Computed values

Formula & Symmetry & Case & Theory & Remark & Result \\
\hline
BaPtGaPbGe & Aem2 & - & PBEsol & - & V/N 23.7 A^3/atom \\
Pt2Pd3Zn2 & C2/m & (100) surface, 13.1 Å film & mBEEF & doubtful: it includes the strain energy of another functional's geometry & surface energy per unit area 1.61 J/m^2 \\
TiPdTe4 & P-3m1 & neutral Te-on-Pd antisite, 24-atom cell, from the pure elements & rev-vdW-DF2 & doubtful: it includes the strain energy of another functional's geometry & E_form 1.96 eV \\
D022 TiAl3 & I4/mmm & Mo substituting for Al (site 2 of 2), 1 in 27 & HSE06 & - & energy of substitution 1.35 eV \\
TiCrC & R3m & (11-20) surface, 5.9 Å film & LDA & doubtful: it includes the strain energy of another functional's geometry & surface energy per unit area 3.38 J/m^2 \\
Sr2Pd2Ga & Immm & (100) surface, 6.5 Å film & r²SCAN & - & surface energy per unit area 0.77 J/m^2 \\
LaIrAl2 (11-20) & R3m & 10.9 Å film & LDA & - & electron work function 3.97 eV \\
BeHg4Te5 & - & (010) film, about 9 Å thick (on the ordered crystal's own axes), with Se for the outermost Te & WC & - & E_vac − E_VBM 5.23 eV \\
Ir3Cu & C2/m & - & LDA & - & N(E) within ~0.4 eV of E_F 0.932 states/eV per atom \\
SrInClBr2 & P21/m & - & r2SCAN+SOC & - & V/N 34.5 A^3/atom \\
Nb4GeC2Sb & P-6m2 & neutral interstitial antimony, 32-atom cell, from the pure elements & SCAN+rVV10 & doubtful: it includes the strain energy of another functional's geometry & E_form 3.36 eV \\
SrLa2P (11-20) & R3m & 4.1 Å film & MACE-MPA-0 (machine-learned potential) & - & surface energy per unit area 0.62 J/m^2 \\
NiB & C2/c & Cl substituting for B, 1 in 16 & MACE-MPA-0 (machine-learned potential) & - & energy of substitution 4.81 eV \\
La2PtSe & R-3m & sulfur dopant on a selenium site, 1 in 7 & HSEsol & - & N(E) within ~0.4 eV of E_F 0.558 states/eV per atom \\
LaLuB4C4 & P4/m & - & r²SCAN & - & formation energy from the elements -0.52 eV atom⁻¹ \\
TiRhSi & Pnma & - & vdW-DF-cx & - & computed VBM–CBM gap 0.00 eV \\